Task: estimate the ωB97M-V//ωB97X-D3(BJ) result for gaseous FeOBr2 (name: dibromooxoiron).
Answer: quintet-to-triplet electronic energy change 0.16 eV

Task: estimate the ωB97M-V//ωB97X-D3(BJ) result for gaseous RuF2Cl⁻ (quintet, anion of: chlorodifluororuthenium).
Answer: quintet-to-triplet electronic energy change 0.23 eV

Q: What does ωB97M-V//ωB97X-D3(BJ) give for gaseous V(NH2) (name: amidovanadium) (remark: the triplet is spin-contaminated, so the true gap may differ much)?
A: The quintet-to-triplet electronic energy change is 0.40 eV.

Task: estimate the r2SCAN-D4//ωB97X-D3(BJ) result for gaseous IrBr2⁺ (quintet, cation of: iridium dibromide) (remark: a ground state's spin is unsure).
Answer: quintet-to-triplet electronic energy change 0.21 eV

Q: What does ωB97M-V//ωB97X-D3(BJ) give for gaseous WH2Cl⁻ (quintet, anion of: chlorodihydridotungsten)?
A: The quintet-to-triplet electronic energy change is 0.49 eV.

Q: What does B2GP-PLYP-D3(BJ)//ωB97X-D3(BJ) give for gaseous Co(NMe2)2⁺ (quintet, cation of: bis(dimethylamido)cobalt) (remark: the triplet is spin-contaminated, so the true gap may differ much; a ground state's spin is unsure)?
A: The quintet-to-triplet electronic energy change is 0.60 eV.

Q: What does PBE0-D3(BJ)//ωB97X-D3(BJ) give for gaseous OsF4 (name: osmium tetrafluoride) (remark: a ground state's spin is unsure)?
A: The quintet-to-triplet electronic energy change is 0.14 eV.

Task: estimate the r2SCAN-D4//ωB97X-D3(BJ) result for gaseous VMe2⁻ (quintet, anion of: dimethylvanadium) (remark: the triplet is spin-contaminated, so the true gap may differ much).
Answer: quintet-to-triplet electronic energy change 0.36 eV

Task: estimate the B2GP-PLYP-D3(BJ)//ωB97X-D3(BJ) result for gaseous MnO2⁻ (quintet, anion of: manganese dioxide).
Answer: quintet-to-triplet electronic energy change 0.02 eV

Q: What does B2GP-PLYP-D3(BJ)//ωB97X-D3(BJ) give for gaseous RuF5⁻ (quintet, anion of: ruthenium pentafluoride) (remark: a ground state's spin is unsure)?
A: The quintet-to-triplet electronic energy change is 0.18 eV.

Q: What does ωB97M-V//ωB97X-D3(BJ) give for gaseous IrCl2⁺ (quintet, cation of: iridium dichloride)?
A: The quintet-to-triplet electronic energy change is 0.19 eV.

Q: What does B2GP-PLYP-D3(BJ)//ωB97X-D3(BJ) give for gaseous OsBr⁻ (quintet, anion of: osmium monobromide) (remark: the triplet is spin-contaminated, so the true gap may differ much)?
A: The quintet-to-triplet electronic energy change is 0.72 eV.

Task: estimate the PBE0-D3(BJ)//ωB97X-D3(BJ) result for gaseous MoCl2(PMe3)2 (name: dichlorobis(trimethylphosphine)molybdenum) (remark: a ground state's spin is unsure).
Answer: quintet-to-triplet electronic energy change 0.03 eV

Q: What does r2SCAN-D4//ωB97X-D3(BJ) give for gaseous MoO (name: molybdenum monoxide) (remark: the triplet is spin-contaminated, so the true gap may differ much)?
A: The quintet-to-triplet electronic energy change is 0.47 eV.

Q: What does PBE0-D3(BJ)//ωB97X-D3(BJ) give for gaseous WHCl2⁻ (quintet, anion of: dichlorohydridotungsten) (remark: the triplet is spin-contaminated, so the true gap may differ much)?
A: The quintet-to-triplet electronic energy change is 0.59 eV.

Task: estimate the B2GP-PLYP-D3(BJ)//ωB97X-D3(BJ) result for gaseous CoClBr2 (name: dibromochlorocobalt) (remark: the triplet is spin-contaminated, so the true gap may differ much).
Answer: quintet-to-triplet electronic energy change 0.47 eV

Q: What does ωB97M-V//ωB97X-D3(BJ) give for gaseous OsI⁻ (quintet, anion of: osmium monoiodide) (remark: the triplet is spin-contaminated, so the true gap may differ much)?
A: The quintet-to-triplet electronic energy change is 0.52 eV.

Q: What does B2GP-PLYP-D3(BJ)//ωB97X-D3(BJ) give for gaseous CoCl2(NH2) (name: amidodichlorocobalt) (remark: the triplet is spin-contaminated, so the true gap may differ much; an electronic state is unsure)?
A: The quintet-to-triplet electronic energy change is 0.07 eV.

Q: What does ωB97M-V//ωB97X-D3(BJ) give for gaseous RuF2Cl⁺ (quintet, cation of: chlorodifluororuthenium) (remark: a ground state's spin is unsure)?
A: The quintet-to-triplet electronic energy change is 0.03 eV.

Task: estimate the PBE0-D3(BJ)//ωB97X-D3(BJ) result for gaseous Mo(iPrCp)H2⁻ (quintet, anion of: dihydrido(isopropylcyclopentadienyl)molybdenum) (remark: a ground state's spin is unsure).
Answer: quintet-to-triplet electronic energy change 0.15 eV

Q: What does r2SCAN-D4//ωB97X-D3(BJ) give for gaseous RuMeF2⁺ (quintet, cation of: difluoro(methyl)ruthenium) (remark: a ground state's spin is unsure)?
A: The quintet-to-triplet electronic energy change is 0.28 eV.

Q: What does PBE0-D3(BJ)//ωB97X-D3(BJ) give for gaseous V(NEtMe)2⁻ (quintet, anion of: bis(ethylmethylamido)vanadium) (remark: the triplet is spin-contaminated, so the true gap may differ much)?
A: The quintet-to-triplet electronic energy change is 0.45 eV.

Task: estimate the PBE0-D3(BJ)//ωB97X-D3(BJ) result for gaseous CoCl2(tmeda)⁺ (quintet, cation of: dichloro(tetramethylethylenediamine)cobalt).
Answer: quintet-to-triplet electronic energy change 0.45 eV

Task: estimate the B2GP-PLYP-D3(BJ)//ωB97X-D3(BJ) result for gaseous Ru(NH2)⁺ (quintet, cation of: amidoruthenium).
Answer: quintet-to-triplet electronic energy change 0.44 eV

Q: What does ωB97M-V//ωB97X-D3(BJ) give for gaseous MoCpH2⁻ (quintet, anion of: (cyclopentadienyl)dihydridomolybdenum)?
A: The quintet-to-triplet electronic energy change is 0.15 eV.

Q: What does r2SCAN-D4//ωB97X-D3(BJ) give for gaseous MoCl(NMe2) (name: chloro(dimethylamido)molybdenum)?
A: The quintet-to-triplet electronic energy change is 0.91 eV.

Q: What does B2GP-PLYP-D3(BJ)//ωB97X-D3(BJ) give for gaseous FeCp(CO)⁺ (quintet, cation of: carbonyl(cyclopentadienyl)iron) (remark: a ground state's spin is unsure)?
A: The quintet-to-triplet electronic energy change is 0.09 eV.

Q: What does r2SCAN-D4//ωB97X-D3(BJ) give for gaseous FeBr(CO)3⁺ (quintet, cation of: bromotricarbonyliron)?
A: The quintet-to-triplet electronic energy change is 0.02 eV.